First-principles data

A Zn atom (in C2H5Zn; bonded to C, and to 2 O of the surface) of the adsorbed product of the step O-H* + ZnEt2 → O-ZnEt* + C2H6 on hydroxylated wurtzite ZnO(101̄0) slab with surface densities of 3.0 terminal OH, 3.0 bridging OH and 3.0 H₂O per nm² (adsorbed at a surface density of 0.75 × 10¹⁴ per cm²) was studied in r²SCAN ΔSCF on r²SCAN+rVV10 geometries (remark: its lab check passed, but had no case like this; the product may have lower forms), where its ΔEB(Zn 2p3/2) relative to the substrate line equals 1.01 eV, its Zn 2p3/2 CLS in the initial-state approximation, relative to the substrate peak equals 1.04 eV and its relaxation contribution to the Zn 2p3/2 chemical shift with respect to the substrate peak equals -0.03 eV.